Computed values

Pd2CuSn (I4/mmm) by DFT (r2SCAN) → density 10.69 g/cm³, energy above competing phases 11 meV/atom, cohesive energy 4.22 eV/atom, states at Fermi level 0.50 per eV per atom; vs measured: Pd2CuSn (cabriite, Pmmm): density = 11.1 g/cm³
LiCuSc2S4 (C2/m) by DFT (r2SCAN) → density 3.47 g/cm³, energy above competing phases 68 meV/atom, cohesive energy 4.86 eV/atom
Hf2NiAsP (P63/mmc) by DFT (r2SCAN) → density 10.62 g/cm³, cohesive energy 5.83 eV/atom, states at Fermi level 0.16 per eV per atom
CsZn4Sb3 (P4/mmm) by DFT (r2SCAN) → density 5.63 g/cm³, energy above competing phases -2 meV/atom, cohesive energy 2.02 eV/atom, states at Fermi level 0.13 per eV per atom
MnVF6 (R-3) by r2SCAN+U → density 3.47 g/cm³, energy above competing phases -35 meV/atom
MgCoNi (Cmcm) by DFT (r2SCAN) → density 6.00 g/cm³, energy above competing phases 32 meV/atom, cohesive energy 3.76 eV/atom, states at Fermi level 0.60 per eV per atom
YCu2C2 (I4/mmm) by DFT (r2SCAN) → density 5.61 g/cm³, energy above competing phases 372 meV/atom, cohesive energy 5.30 eV/atom, states at Fermi level 0.42 per eV per atom
Hf2Ni (I4/mcm) by DFT (r2SCAN) → density 12.98 g/cm³, cohesive energy 6.11 eV/atom, states at Fermi level 0.646 per eV per atom
NbFe3Al6 (P4mm) by DFT (r2SCAN) → density 5.26 g/cm³, cohesive energy 4.42 eV/atom, states at Fermi level 0.061 per eV per atom
Mg5Be2B12 (P2/m) by DFT-PBE → density 2.52 g/cm³, energy above competing phases -2 meV/atom, cohesive energy 4.86 eV/atom, states at Fermi level 0.17 per eV per atom
Mo4PtB4 (P-4m2) by DFT-PBE → density 10.40 g/cm³, energy above competing phases 42 meV/atom, cohesive energy 6.64 eV/atom, states at Fermi level 0.39 per eV per atom
ScMg2H6 (I4/mmm) by DFT-PBE → density 2.05 g/cm³, energy above competing phases 70 meV/atom, cohesive energy 2.58 eV/atom, states at Fermi level 0.18 per eV per atom
Nb4Co7Ga2Ge2 (Fmm2) by DFT (r2SCAN) → density 8.81 g/cm³, cohesive energy 5.12 eV/atom, states at Fermi level 0.145 per eV per atom
CuInBr4 (I-4) by DFT-PBE → density 3.76 g/cm³, cohesive energy 2.54 eV/atom
Rb2PtTe (Cmcm) by DFT (r2SCAN) → density 5.53 g/cm³, energy above competing phases 157 meV/atom, cohesive energy 3.11 eV/atom
La2MnPoO6 (Fm-3m) by PBE+U → density 7.05 g/cm³, states at Fermi level 0.59 per eV per atom
Ba3MoO6 (P21/c) by DFT (r2SCAN) → density 5.94 g/cm³, energy above competing phases 23 meV/atom, cohesive energy 5.67 eV/atom
K8Ni2Mo3O16 (P1) by r2SCAN+U → density 2.91 g/cm³, energy above competing phases 41 meV/atom
BaYCuCoO5 (P4mm) by DFT (r2SCAN) → density 6.28 g/cm³, energy above competing phases 16 meV/atom, cohesive energy 5.51 eV/atom
BaPbHf2O6 (R3m) by DFT-PBE → density 8.92 g/cm³, energy above competing phases 9 meV/atom, cohesive energy 6.55 eV/atom
AcMnO3 (Imma) by DFT (r2SCAN) → density 8.77 g/cm³, cohesive energy 6.08 eV/atom, states at Fermi level 0.108 per eV per atom
HfCo5 (P63mc) by DFT (r2SCAN) → density 10.55 g/cm³, energy above competing phases 39 meV/atom, cohesive energy 5.13 eV/atom, states at Fermi level 0.77 per eV per atom
Lu2HgTe4 (Fd-3m) by r2SCAN+rVV10 → density 7.46 g/cm³, energy above competing phases 19 meV/atom, cohesive energy 3.98 eV/atom, states at Fermi level 0.03 per eV per atom
Rb2CuMnO4 (I-4) by DFT-PBE → density 4.37 g/cm³, cohesive energy 4.09 eV/atom
Lu4Ag4O9 (Pm) by DFT (r2SCAN) → density 8.47 g/cm³, energy above competing phases 53 meV/atom, cohesive energy 5.48 eV/atom
MgCo4P (R3m) by DFT (r2SCAN) → density 6.86 g/cm³, energy above competing phases 190 meV/atom, cohesive energy 4.11 eV/atom, states at Fermi level 0.57 per eV per atom
ordered Mg0.25Hg0.75Se (I-42m) by r2SCAN+rVV10 → density 6.93 g/cm³, energy above competing phases 36 meV/atom, cohesive energy 2.38 eV/atom
PrScSi (I4/mmm) by DFT-PBE → density 4.77 g/cm³, energy above competing phases 8 meV/atom, states at Fermi level 0.92 per eV per atom
ReTeSe (F-43m) by DFT (r2SCAN) → density 9.58 g/cm³, cohesive energy 4.42 eV/atom
NaCuF4 (P21) by r2SCAN+rVV10 → density 3.84 g/cm³, cohesive energy 3.66 eV/atom
Mn4AsBr5 (I41/a) by r2SCAN+U+rVV10 → density 3.94 g/cm³, energy above competing phases 57 meV/atom
La2Ni2Br (P-6m2) by DFT-PBE → density 6.31 g/cm³, energy above competing phases -44 meV/atom, cohesive energy 4.71 eV/atom, states at Fermi level 0.96 per eV per atom